Within PET-MAD-S 1.6 (machine-learned potential), a neutral Ru vacancy in RuRh3Al4 (Pmmm) (32-atom cell, from the pure elements) is found to have a formation energy of 1.8 eV. A neutral nitrogen vacancy defect (next to 1 Al) in In3Al3N4P2 (P1) (24-atom cell, from the pure elements) was studied in PBEsol, where its formation energy equals 2.2 eV. Within PET-OMat-S (machine-learned potential), a neutral lanthanum vacancy defect (14-fold site) in La3Rh2In3 (P-1) (32-atom cell, from the pure elements) is found to have a formation energy of 2.3 eV. Within SevenNet-0 (machine-learned potential), a neutral platinum vacancy defect in Sc4PtAu3 (Pmmm) (32-atom cell, from the pure elements) is found to have a formation energy of 2.1 eV. A neutral Ag vacancy in Ag2CuTiS4 (I-42m) (40-atom cell, from the pure elements) was studied in WC (remark: doubtful: it includes the strain energy of another functional's geometry), where its formation energy equals 1.3 eV. Within TM, a neutral aluminum antisite on the gallium site (site 2 of 3) in Cu4Ga3AlO8 (P2/m) (32-atom cell, from the pure elements) (remark: doubtful: it includes the strain energy of another functional's geometry) is found to have a formation energy of -2.9 eV. Within LDA, a neutral native oxygen interstitial in LiSr2AgO4 (P4/mmm) (32-atom cell, from the pure elements) (remark: doubtful: it includes the strain energy of another functional's geometry) is found to have a formation energy of 0.2 eV. A neutral niobium vacancy defect (site 4 of 4) in ordered NbAs0.5P0.5 (Cm) (24-atom cell, from the pure elements) was studied in SevenNet-0 (machine-learned potential), where its formation energy equals 1.9 eV. Within r²SCAN+D3(BJ), a neutral oxygen vacancy defect (2-fold site) in BaO8Cl2 (Fddd) (44-atom cell, from the pure elements) is found to have a formation energy of 0.4 eV. Within MACE-MPA-0 (machine-learned potential), a neutral phosphorus vacancy defect (site 3 of 3) in Tc2P3 (C2/m) (30-atom cell, P-rich) is found to have a formation energy of 1.9 eV. Within rVV10, the neutral oxygen interstitial in ordered Sn0.5Ge0.5Se (P21/c) (32-atom cell, from the pure elements) is found to have a formation energy of -1.0 eV. Within PET-OMat-S (machine-learned potential), a neutral gallium vacancy defect (site 1 of 3) in Ga5Al2As7 (Imm2) (28-atom cell, from the pure elements) is found to have a formation energy of 3.1 eV. A neutral W vacancy (next to 3 Se and 3 Te) in Ta2W2Se5Te3 (P1) (24-atom cell, from the pure elements) was studied in PET-MAD-S 1.6 (machine-learned potential) (remark: doubtful: it includes the strain energy of another functional's geometry), where its formation energy equals 2.1 eV. Within PBEsol, a neutral copper antisite on the titanium site in Cu4TiTe4 (I-42m) (36-atom cell, from the pure elements) is found to have a formation energy of 2.7 eV. A neutral cadmium vacancy defect in Pb2CdSe2Te (P-3m1) (24-atom cell, from the pure elements) was studied in MACE-MPA-0 (machine-learned potential), where its formation energy equals 1.5 eV. Within r2SCAN, a neutral arsenic antisite on the gallium site (site 4 of 6) in Ga3P2As (P3m1) (48-atom cell, from the pure elements) is found to have a formation energy of 2.5 eV.